Compound & Case & Theory & Remark & Result \\
\hline
bare (1-102)-oriented α-Al$_2$O$_3$ surface & etch step (*F)2(*O)(*OH)2AlF → the surface without it + AlF3(g) (AlF3 leaving; once the site has reacted with 3 HF), 1.22 nm² supercell & HSE06-D3(BJ)//r2SCAN+rVV10 & not checked against measurements; it's only for a move to another site; other bonds change too; the saddle may be that of another motion & overall reaction barrier, taken as the greatest climb from any state to a later one on the energy profile including desorption 4.24 eV \\
α-cristobalite SiO$_2$(101) surface with 4.9 single silanol groups/nm² & reaction O-SiH(NMe2)2* + OH → O-SiH(NMe2)(NMeCH2)* + H2O (hydrogen abstraction by a radical; following O-H* + SiH(NMe2)3 → O-SiH(NMe2)2* + HNMe2; the grafted Si is bonded to one O of the surface), 1.63 nm² surface cell & HSE06-D3(BJ)//r2SCAN+rVV10 with a ωB97M-V cluster correction & not checked against measurements; no saddle was found; the barrier from the intact adsorbed state is unknown & overall barrier for reaction and desorption, taken as the largest uphill energy difference from any earlier to any later state 0.70 eV \\